At the r²SCAN+rVV10 level, the band of the bend of OH bonded to Si (the higher in wavenumber of 2 such; one mode per cell) at the reacting site before the step O-Ru(C5H5)* + HCOOH → O-Ru(O2CH)* + CpH (earlier: RuCp2 binds at O-H and loses Cp as CpH) on α-cristobalite SiO2(101) with 4.9 single silanols per nm² (1.6 nm² cell) (remark: such values missed their lab check in r2SCAN+rVV10) shows an ω_harm of 1047 cm^-1.